DFT results

Formula & Symmetry & System & Theory & Remark & Result \\
\hline
SnSi$_{7}$ & P3m1 & neutral Sn vacancy (V$_\text{Sn}$), periodic cell with 32 atoms & DFT (PBEsol) & - & average displacement of first-nearest-neighbor atoms away from the defect site -0.583 Å; largest displacement of a host atom 0.726 Å \\
SnGe3Si8 & P3m1 & neutral Ge-on-Si antisite (site 3 of 8), 36-atom cell & DFT (PBE) & - & average displacement of first-nearest-neighbor atoms away from the defect site 0.044 Å; largest displacement of a host atom 0.045 Å \\
Al$_{2}$Hf$_{4}$CN & P$\bar{3}$m1 & neutral Hf vacancy (V$_\text{Hf}$) (next to 3 C), periodic cell with 32 atoms & DFT (PBEsol) & - & average displacement of first-nearest-neighbor atoms away from the defect site 0.093 Å; largest displacement of a host atom 0.105 Å \\
Cd$_{2}$TeS & P$\bar{4}$m2 & neutral S antisite on the Te site (S$_\text{Te}$), periodic cell with 32 atoms & DFT (PBEsol) & - & average displacement of first-nearest-neighbor atoms away from the defect site -0.214 Å; largest displacement of a host atom 0.215 Å \\
W$_{4}$S$_{5}$Se$_{3}$ & P3m1 & neutral Se vacancy (V$_\text{Se}$) (site 2 of 3), periodic cell with 36 atoms & PBE+D3(BJ) & - & average displacement of first-nearest-neighbor atoms away from the defect site -0.058 Å; largest displacement of a host atom 0.067 Å \\
Zr$_{3}$HfO$_{8}$ & Amm2 & neutral Hf antisite on the Zr site (Hf$_\text{Zr}$) (site 2 of 2), periodic cell with 24 atoms & DFT (PBEsol) & - & average displacement of first-nearest-neighbor atoms away from the defect site -0.007 Å; largest displacement of a host atom 0.010 Å \\
GaAlO3 & R3c & neutral Ga vacancy, 40-atom cell & DFT (PBEsol) & - & average displacement of first-nearest-neighbor atoms away from the defect site 0.151 Å; largest displacement of a host atom 0.210 Å \\
ZnCdSe$_{2}$ & R3m & neutral Zn vacancy (V$_\text{Zn}$), periodic cell with 28 atoms & r2SCAN meta-GGA & - & average displacement of first-nearest-neighbor atoms away from the defect site -0.030 Å; largest displacement of a host atom 0.215 Å \\
GeSi$_{5}$N$_{8}$ & Pm & neutral N vacancy (V$_\text{N}$) (site 5 of 8), periodic cell with 28 atoms & DFT (PBE) & - & average displacement of first-nearest-neighbor atoms away from the defect site -0.033 Å; largest displacement of a host atom 0.041 Å \\
NbSi2 & P3212 & neutral Si vacancy, 27-atom cell & r2SCAN meta-GGA & doubtful: the result may have an error that comes from the set-up or the analysis & average displacement of first-nearest-neighbor atoms away from the defect site -0.022 Å \\
Sn$_{3}$TiS$_{8}$ & R$\bar{3}$m & neutral Sn vacancy (V$_\text{Sn}$), periodic cell with 24 atoms & DFT (PBE) & - & average displacement of first-nearest-neighbor atoms away from the defect site -0.149 Å; largest displacement of a host atom 0.896 Å \\
Na4SiGeO6 & Cm & neutral Na vacancy (site 2 of 4), 24-atom cell & DFT-LDA & - & average displacement of first-nearest-neighbor atoms away from the defect site 0.151 Å; largest displacement of a host atom 0.247 Å \\
YLaO$_{3}$ & P2/m & neutral La vacancy (V$_\text{La}$), periodic cell with 30 atoms & r2SCAN meta-GGA & - & average displacement of first-nearest-neighbor atoms away from the defect site 0.386 Å; largest displacement of a host atom 1.799 Å \\
IrCoSi2 & P21 & neutral Si-on-Co antisite, 32-atom cell & DFT (PBEsol) & - & average displacement of first-nearest-neighbor atoms away from the defect site 0.036 Å; largest displacement of a host atom 0.301 Å \\
HfSnS2Se2 & Pm & neutral Se-on-S antisite (next to 1 Hf and 2 Sn), 24-atom cell & PBE+D3(BJ) & - & average displacement of first-nearest-neighbor atoms away from the defect site 0.025 Å; largest displacement of a host atom 0.077 Å \\
SnGe & Pmma & neutral Sn vacancy, 32-atom cell & r2SCAN meta-GGA & - & average displacement of first-nearest-neighbor atoms away from the defect site -0.421 Å; largest displacement of a host atom 0.582 Å \\
Ga$_{2}$CdO$_{4}$ spinel & - & neutral O vacancy (V$_\text{O}$), periodic cell with 28 atoms & r2SCAN meta-GGA & - & average displacement of first-nearest-neighbor atoms away from the defect site -0.101 Å; largest displacement of a host atom 0.558 Å \\
WSiC$_{2}$ & R3m & neutral Si vacancy (V$_\text{Si}$), periodic cell with 28 atoms & r2SCAN meta-GGA & - & average displacement of first-nearest-neighbor atoms away from the defect site 0.306 Å; largest displacement of a host atom 0.328 Å \\
TaNbC2 & P-6m2 & neutral Ta vacancy, 32-atom cell & DFT (PBEsol) & - & average displacement of first-nearest-neighbor atoms away from the defect site 0.059 Å; largest displacement of a host atom 0.114 Å \\
ZnMgO$_{2}$ & P3m1 & neutral Mg vacancy (V$_\text{Mg}$), periodic cell with 36 atoms & DFT (PBEsol) & - & average displacement of first-nearest-neighbor atoms away from the defect site 0.207 Å; largest displacement of a host atom 0.232 Å \\
In3AlN4 & Pm & neutral Al-on-In antisite (site 2 of 3), 32-atom cell & r2SCAN meta-GGA & - & average displacement of first-nearest-neighbor atoms away from the defect site -0.219 Å; largest displacement of a host atom 0.233 Å \\
BeGeAs$_{2}$ & P3m1 & neutral Be vacancy (V$_\text{Be}$), periodic cell with 36 atoms & DFT (PBEsol) & - & average displacement of first-nearest-neighbor atoms away from the defect site -0.076 Å; largest displacement of a host atom 0.257 Å \\
GeSi$_{2}$N$_{4}$ & Imma & neutral Ge vacancy (V$_\text{Ge}$), periodic cell with 28 atoms & DFT (PBEsol) & - & average displacement of first-nearest-neighbor atoms away from the defect site 0.087 Å; largest displacement of a host atom 0.095 Å \\
ZrSi$_{5}$N$_{8}$ & I$\bar{4}$ & neutral Zr antisite on the Si site (Zr$_\text{Si}$) (site 2 of 2), periodic cell with 28 atoms & DFT (PBE) & - & average displacement of first-nearest-neighbor atoms away from the defect site 0.279 Å; largest displacement of a host atom 0.293 Å \\
SnSi3 & P3m1 & neutral Sn vacancy, 36-atom cell & DFT (PBE) & - & average displacement of first-nearest-neighbor atoms away from the defect site -0.515 Å; largest displacement of a host atom 0.715 Å \\
pyrite-type NiS2 & Pa-3 & neutral Ni-on-S antisite, 24-atom cell & DFT (PBEsol) & - & average displacement of first-nearest-neighbor atoms away from the defect site 0.059 Å; largest displacement of a host atom 0.175 Å \\
Ga$_{7}$PAs$_{5}$Sb & Cm & neutral P antisite on the As site (P$_\text{As}$) (site 3 of 5), periodic cell with 42 atoms & r2SCAN meta-GGA & - & average displacement of first-nearest-neighbor atoms away from the defect site -0.065 Å; largest displacement of a host atom 0.074 Å \\
GaInSc$_{2}$O$_{6}$ & R3 & neutral Sc vacancy (V$_\text{Sc}$) (site 1 of 2), periodic cell with 40 atoms & DFT (PBEsol) & - & average displacement of first-nearest-neighbor atoms away from the defect site 0.210 Å; largest displacement of a host atom 0.261 Å \\
InSc$_{3}$O$_{6}$ & R3 & neutral In vacancy (V$_\text{In}$), periodic cell with 40 atoms & DFT (PBE) & - & average displacement of first-nearest-neighbor atoms away from the defect site 0.210 Å; largest displacement of a host atom 0.311 Å \\
CsFeS2 & Imm2 & neutral Fe vacancy, 32-atom cell & r2SCAN meta-GGA & - & average displacement of first-nearest-neighbor atoms away from the defect site -0.049 Å; largest displacement of a host atom 0.184 Å \\
K$_{2}$Sb$_{4}$S$_{7}$ & C2/c & neutral Sb antisite on the K site (Sb$_\text{K}$), periodic cell with 26 atoms & r2SCAN meta-GGA & - & average displacement of first-nearest-neighbor atoms away from the defect site -0.111 Å; largest displacement of a host atom 0.600 Å \\
Si$_{2}$GeSn & P3m1 & neutral Si antisite on the Sn site (Si$_\text{Sn}$), periodic cell with 36 atoms & DFT (PBEsol) & - & average displacement of first-nearest-neighbor atoms away from the defect site -0.170 Å; largest displacement of a host atom 0.174 Å \\